Computed values

## Heusler ZrAu2In (Fm-3m)
hybrid DFT (HSE06) results
average DOS within approximately ±0.2 eV of the Fermi level: 0.278 states/eV per atom

## GeSi₉C₂ (Pmm2)
rev-vdW-DF2 results
average DOS within approximately ±0.4 eV of the Fermi level: 0.050 states/eV per atom

## RbInBr6 (P1)
hybrid DFT (HSE06) results
theoretical E_g^dir: 3.651 eV
polycrystalline shear modulus in the Voigt-Reuss-Hill approximation: 1.27 GPa
aggregate Young's modulus Y (VRH): 3.37 GPa
VRH Poisson's ratio: 0.330
polycrystalline P-wave velocity: 1.260 km s⁻¹
transverse sound velocity v_t of the polycrystalline aggregate: 0.635 km s⁻¹

## NbPt₂ (Immm), -1.6% (001) biaxial strain
PET-MAD-S 1.6 (machine-learned potential) results
remark: without LO-TO splitting
top zone-centre optical mode: 204 cm^-1

## RbK4CuO2Te (P4/mmm)
DFT (PBEsol) results
remark: without LO-TO splitting
top zone-centre optical mode: 627 cm^-1

## LaAlIn₂O₆ (R3̄)
SevenNet-0 (machine-learned potential) results
remark: without LO-TO splitting
top zone-centre optical mode: 578 cm^-1

## tetragonal BaO₂
optB86b-vdW results
theoretical electronic band gap: 2.3 eV

## TaIrSi (F4̄3m)
DFT (PBEsol) results
m_e*: 0.25 m_0